Simulation summary

Compound & Case & Method & Atomic spin population (Voronoi partitioning) [electrons] \\
\hline
diamond cubic Si & substitutional Pt atom adjacent to a substitutional B atom, charge 0, spin 1/2, about C3v symmetry, nucleus: Pt with 1 B at 2.16 Å and 3 Si at 2.38 Å, part of the defect, 2.16 Å from the atom with the most spin & r²SCAN on HSE06 geometries & 0.131 \\